{"formula": "rhombohedral In3GaAlN5", "sg": "No. 160", "case": "lead-for-gallium substitution (Pb_Ga), substituted fraction x = 1/4", "xc": "revTPSS", "remark": "doubtful: the moment doesn't fit the electron count, so bands are partly filled on this k-mesh", "net spin moment of the cell [μB]": 0.556, "largest spin moment on one atom [μB]": 0.069}
{"formula": "trigonal Ga5AlP6", "sg": "No. 156", "case": "neutral vacancy on the phosphorus sublattice (V_P) (site 5 of 6), 36-atom supercell", "xc": "DFT (PBEsol)", "remark": "doubtful: the moment doesn't fit the electron count, so bands are partly filled on this k-mesh", "net spin moment of the cell [μB]": 0.875, "largest spin moment on one atom [μB]": 0.052}
{"formula": "rhombohedral Cs2Tl2Cl3F3", "sg": "No. 160", "case": "neutral vacancy on the thallium sublattice (V_Tl) (site 2 of 2), 30-atom supercell", "xc": "DFT (PBE)", "remark": "doubtful: the moment doesn't fit the electron count, so bands are partly filled on this k-mesh", "net spin moment of the cell [μB]": 0.778, "largest spin moment on one atom [μB]": 0.163}
{"formula": "LiRhF6", "sg": "R-3", "case": "Mo substituting for Rh, 1 in 4", "xc": "DFT (PBE)", "net spin moment of the cell [μB]": 5.007, "largest spin moment on one atom [μB]": 1.026}
{"formula": "monoclinic magnesium metasilicate (MgSiO3)", "sg": "No. 12", "case": "neutral vacancy on the magnesium sublattice (V_Mg), 30-atom supercell", "xc": "DFT (PBE)", "remark": "doubtful", "net spin moment of the cell [μB]": 1.999}
{"formula": "monoclinic GeSiO4", "sg": "No. 5", "case": "bismuth-for-germanium substitution (Bi_Ge), substituted fraction x = 1/6", "xc": "PBE+D3(BJ)", "net spin moment of the cell [μB]": 1, "largest spin moment on one atom [μB]": 0.240}
{"formula": "tetragonal Sc3InN4", "sg": "No. 139", "case": "neutral vacancy on the indium sublattice (V_In), 32-atom supercell", "xc": "DFT (PBEsol)", "remark": "doubtful", "net spin moment of the cell [μB]": 0.249, "largest spin moment on one atom [μB]": 0.034}
{"formula": "β-silicon nitride", "case": "neutral vacancy on the nitrogen sublattice (V_N) (site 2 of 2), 28-atom supercell", "xc": "DFT-LDA", "remark": "doubtful", "net spin moment of the cell [μB]": 0.272, "largest spin moment on one atom [μB]": 0.092}
{"formula": "rhombohedral yttrium orthoaluminate (YAlO3)", "sg": "No. 167", "case": "barium-for-yttrium substitution (Ba_Y), doped with 25% barium", "xc": "DFT (PBEsol)", "net spin moment of the cell [μB]": 0.986, "largest spin moment on one atom [μB]": 0.144}
{"formula": "cubic BeCo", "sg": "No. 221", "case": "copper-for-beryllium substitution (Cu_Be), substituted fraction x = 1/16", "xc": "r2SCAN meta-GGA", "remark": "doubtful", "net spin moment of the cell [μB]": 10.9}
{"formula": "tetragonal HfSnSi2O8", "sg": "No. 119", "case": "bismuth-for-tin substitution (Bi_Sn), substituted fraction x = 1/4", "xc": "DFT (PBE)", "remark": "doubtful", "net spin moment of the cell [μB]": 0.103, "largest spin moment on one atom [μB]": 0.015}
{"formula": "rhombohedral Ge3Si3N8", "sg": "No. 146", "case": "neutral vacancy on the nitrogen sublattice (V_N) (next to 3 Si), 28-atom supercell", "xc": "DFT (PBEsol)", "net spin moment of the cell [μB]": 0.999, "largest spin moment on one atom [μB]": 0.094}
{"formula": "shandite Co3Sn2S2", "case": "antimony-for-tin substitution (Sb_Sn) (8-fold site), doped with 25% antimony", "xc": "PBE+U", "net spin moment of the cell [μB]": 7.03, "largest spin moment on one atom [μB]": 1.571}
{"formula": "α-cristobalite-like carbon dioxide", "case": "antimony-for-carbon substitution (Sb_C), doped with 12.5% antimony", "xc": "DFT-LDA", "net spin moment of the cell [μB]": 1, "largest spin moment on one atom [μB]": 0.422}
{"formula": "α-quartz GeO2", "sg": "P3121", "case": "N substituting for O, 16.7% N", "xc": "r2SCAN+D3(BJ)", "net spin moment of the cell [μB]": 1, "largest spin moment on one atom [μB]": 0.623}
{"formula": "rhombohedral FeF3", "sg": "R-3c", "case": "Cl substituting for F, 1 in 24", "xc": "DFT (PBEsol)", "remark": "not the ground state; doubtful: the moment doesn't fit the electron count, so bands are partly filled on this k-mesh", "net spin moment of the cell [μB]": 39.82, "largest spin moment on one atom [μB]": 4.210}
{"formula": "monoclinic SiGe", "sg": "No. 8", "case": "neutral vacancy on the silicon sublattice (V_Si) (site 3 of 5), 30-atom supercell", "xc": "DFT-LDA", "net spin moment of the cell [μB]": 0.001, "largest spin moment on one atom [μB]": 0.000}
{"formula": "monoclinic Ge9Si", "sg": "No. 8", "case": "neutral vacancy on the germanium sublattice (V_Ge) (site 5 of 9), 30-atom supercell", "xc": "DFT (PBE)", "remark": "doubtful", "net spin moment of the cell [μB]": 0.216, "largest spin moment on one atom [μB]": 0.012}
{"formula": "orthorhombic Mg2Hg2SeTe3", "sg": "No. 25", "case": "antimony-for-tellurium substitution (Sb_Te) (site 2 of 2), doped with 16.7% antimony", "xc": "DFT (PBE)", "remark": "doubtful: the moment doesn't fit the electron count, so bands are partly filled on this k-mesh", "net spin moment of the cell [μB]": 0.698, "largest spin moment on one atom [μB]": 0.125}
{"formula": "low cristobalite (silicon dioxide)", "case": "gallium-for-silicon substitution (Ga_Si), substituted fraction x = 1/8", "xc": "DFT (PBEsol)", "remark": "doubtful", "net spin moment of the cell [μB]": 0.999}
{"formula": "chalcopyrite BeGeP2", "case": "boron-for-beryllium substitution (B_Be), substituted fraction x = 1/8", "xc": "DFT-LDA", "remark": "doubtful", "net spin moment of the cell [μB]": 0.109, "largest spin moment on one atom [μB]": 0.011}
{"formula": "cubic Cs2AgAlCl6", "sg": "No. 225", "case": "tin-for-aluminum substitution (Sn_Al), substituted fraction x = 1/4", "xc": "r2SCAN meta-GGA", "net spin moment of the cell [μB]": 0.998, "largest spin moment on one atom [μB]": 0.208}
{"formula": "cubic KTO", "case": "lead-for-potassium substitution (Pb_K), doped with 25% lead", "xc": "DFT (PBE)", "remark": "doubtful", "net spin moment of the cell [μB]": 0.261, "largest spin moment on one atom [μB]": 0.053}
{"formula": "aluminum arsenide (AlAs)", "case": "silicon-for-arsenic substitution (Si_As), substituted fraction x = 1/27", "xc": "revPBE", "remark": "doubtful", "net spin moment of the cell [μB]": 0.126, "largest spin moment on one atom [μB]": 0.014}